DFT results

Cd₅MgSe₄Te₂ in No. 156 by SCAN0 => calculated band gap 1.88 eV
SnCdNaKS₄ in No. 82 by PBEsol => heat of formation -0.84 eV/atom
MoZrHf₂Se₈ in No. 12 by r2SCAN+rVV10 (remark: not the ground state; doubtful: two programs disagree under rVV10) => average DOS within approximately ±0.4 eV of the Fermi level 0.292 states/eV per atom, largest atomic spin magnetic moment 1.705 μ_B
GaIn₃Sb₄ in No. 6 by r²SCAN => mean distance between the antimony site and the 4 closest atoms 2.796 angstrom
fluorite-type NiSi₂, +1% uniaxial deformation along [110] by r²SCAN => room-temperature resistivity 11.6 micro-ohm cm; vs expt.: unstrained NiSi2 (Fm-3m): resistivity 50 μΩ cm
ZrSc7As4 in I-42m by PBEsol (remark: without LO-TO splitting) => ω_max(Γ) 311 cm^-1
NaBO₂ in No. 36, +3% uniaxial deformation along [010] by PET-OMat-S+D3(BJ) (machine-learned potential) (remark: doubtful: it relaxed to a cell whose proportions differ from the given one's by over 8%) => E_strain 2.885 meV/atom, σ_uniaxial (tensile > 0) 2.506 GPa
WRb₃O₃F₃ in No. 146, applied [11̄00]–[112̄0] shear of +4.5% by PET-MAD-S 1.6 (machine-learned potential) => E_strain 1.236 meV/atom, τ_shear 0.491 GPa
CdZnCaBa in No. 216 by PET-OMat-S (machine-learned potential) => lowest optical phonon frequency at Γ (imaginary shown as negative) 63.71 cm^-1
Al₃Ga₂Sb₅ in No. 8 by PBEsol => lowest optical phonon frequency at Γ (imaginary shown as negative) 50.33 cm^-1
HgBe₃Te₄ in No. 215, (110) in-plane biaxial strain of +1.5% by LDA (remark: doubtful) => static dielectric constant κ 11.4
Ba₄P₂S in No. 64 by PBEsol => atomic volume 36.6 Å^3/atom
ScYRb₂S₄ in No. 164 by optB86b-vdW => heat of formation -1.99 eV/atom
Al₂MgO₄ in No. 160 by SCAN (remark: doubtful: it includes the strain energy of another functional's geometry) => relative total energy (Fd3̄m phase taken as zero) 47.13 meV/atom
La₂Ca₃ in No. 166, under 6 GPa by r²SCAN => average DOS within approximately ±0.2 eV of the Fermi level 1.216 states/eV per atom
LiCdIrH6 in F-43m by PBEsol (remark: without LO-TO splitting) => ω_max(Γ) 2111 cm^-1
Pb2MgSnTe4 in R3m, +2% biaxial strain in the (11-20) plane, other dimensions held by PBEsol => E_strain 7.849 meV/atom, mean biaxial stress (tension positive) 1.922 GPa
Mn₃Si in No. 194, at the lattice parameters of Mn₃Ge by HSE06 (remark: doubtful; without LO-TO splitting) => ω_max(Γ) 230 cm^-1
LiZrPdIn in F-43m by PBEsol => elastic stiffness constant C44 91.20 GPa, νH 0.268, polycrystalline longitudinal sound velocity 5.072 km/s, transverse sound velocity vt of the polycrystalline aggregate 2.857 km/s, elastic Debye temperature θD 369.1 K
ZnTe in F-43m, +1.5% shear strain between [001] and [110] by r²SCAN => E_strain 0.700 meV/atom, τ_shear 0.505 GPa
CsCl2 in C2/m by r2SCAN+D3(BJ)-ATM+SOC => atomic volume 38.2 Å^3/atom
Ni₂Ru₃ in No. 65 by HSE06 => calculated band gap 0.00 eV
V₂Nb₂CN₃ in No. 6 by PBEsol (remark: without LO-TO splitting) => ω_max(Γ) 725 cm^-1
Be₅S₄Te in No. 119 by LDA => elastic Debye temperature θD 577.1 K
AgLaMgSi₂ in No. 119 by mBEEF => average DOS within approximately ±0.2 eV of the Fermi level 0.392 states/eV per atom
AlInPAs in No. 156 by PBEsol => atomic volume 24.1 Å^3/atom
GaAgZr₄ in No. 97 by r2SCAN+SOC (remark: doubtful: it includes the strain energy of another functional's geometry) => heat of formation -0.24 eV/atom
Mo₂B₃ in No. 44 by AM05 => heat of formation -0.45 eV/atom
Sr2MgPbS4 in P2/m by PBEsol => effective mass of electrons 0.34 m_0
RuCuAl4 in R-3m by LDA => calculated band gap 0.00 eV
Zr₃Sb₂ in No. 166 by r²SCAN => average DOS within approximately ±0.2 eV of the Fermi level 0.868 states/eV per atom
HfNbCSn in No. 187 by rev-vdW-DF2 => average DOS within approximately ±0.2 eV of the Fermi level 0.584 states/eV per atom